## Mg4In3Bi4 in Immm
r2SCAN+rVV10 results
L* value: 82
redness (a*): 1
color parameter b*: -2
C*_ab: 2

## La2Pt4In3Si in P-4m2
r²SCAN results
L* value: 76
redness (a*): 0.00
color parameter b*: 7
C*_ab: 7